DFT results

| Compound | Symmetry | Case | Theory | Remark | Result |
|---|---|---|---|---|---|
| RuNi | - | slab cut parallel to the (110) plane, film thickness ~9 Å, {100}-oriented with respect to the parent cubic axes, Al in place of the outermost Ru | DFT-PBE | - | mean nearest-neighbour distance 2.548 Å; vertical distance between the top and bottom atoms 7.276 Å; shortest interatomic distance between a substituted site and the remainder of the film 2.584 Å |
| VSn3S8 | P-3m1 | sheet, 2 layers | PBE+D3(BJ) | doubtful: the cells may differ in a second way, such as a distortion that only some of them made, so their differences needn't come from the stated change | mean nearest-neighbour distance 2.463 Å; vertical distance between the top and bottom atoms 8.623 Å; mean spacing of neighbouring layers 5.598 Å |
| WMoO6 | Amm2, #38 | freestanding sheet, 2-layer-thick film | rev-vdW-DF2 | - | mean nearest-neighbour distance 1.811 Å; vertical distance between the top and bottom atoms 13.63 Å; mean spacing of neighbouring layers 7.247 Å |
| Bi2Sb2Se3Te3 | Cm | sheet, 2 layers | PBE+D3(BJ) | - | mean nearest-neighbour distance 2.912 Å; vertical distance between the top and bottom atoms 17.24 Å; mean spacing of neighbouring layers 9.815 Å |
| Bi4Sb2Te7S2 | - | freestanding sheet | DFT-PBEsol | - | mean nearest-neighbour distance 2.905 Å; vertical distance between the top and bottom atoms 7.657 Å; a-axis length 4.232 Å; unit-cell parameter b 21.97 Å; average distance d_avg from Te to the 3 nearest atoms 3.087 Å; average distance d_avg from S to the 3 nearest atoms 2.726 Å |
| zirconium orthogermanate (ZrGeO4) | I41/a, #88 | (001) surface plane, 5.3 Å thick | DFT-PBEsol | - | mean nearest-neighbour distance 1.832 Å; distance between the top and bottom atomic planes of the slab 4.364 Å; shortest interatomic distance 1.783 Å |
| (010)-oriented RbAuBr3 surface | C2/m, #12 | 14.9 Å thick | DFT-PBE | - | mean nearest-neighbour distance 2.688 Å; distance between the top and bottom atomic planes of the slab 14.62 Å; shortest interatomic distance 2.448 Å |
| HfZr4N5 | Immm | (010) surface, 4.5 Å film | DFT-PBEsol | - | mean nearest-neighbour distance 2.206 Å; distance between the top and bottom atomic planes of the slab 2.378 Å; shortest interatomic distance 2.142 Å |